First-principles data

TiVMn3Fe4Si3 (P3m1) was studied in r2SCAN, where its bulk modulus equals 219 GPa.